First-principles data

DFT (r2SCAN) predicts that Rb$_{2}$Cd$_{2}$SnTe$_{4}$ in #12 has a mean bond length between the Rb site and its 14 nearest neighbours of 4.122 Å.